| compound | space group | system | method | electron affinity [eV] |
|---|---|---|---|---|
| Y3BiO7 | P-1 | (001) surface, ending in half a plane of Bi over O, from the bulk band edges | DFT-r2SCAN | 3.61 |
| 3R-AlAgO2(01-12) | - | O termination above AgAl, from the bulk band edges | DFT-r2SCAN | 3.76 |
| Zn2GaPN4 | I-4 | (110) surface, ending in half a plane of ZnGa over N, from the bulk band edges | DFT-HSE06 | 2.69 |
| monoclinic Ga7InN8(001) | Cm, monoclinic | Ga2N2 termination above InGaN2, from the bulk band edges | DFT-r2SCAN | 4.36 |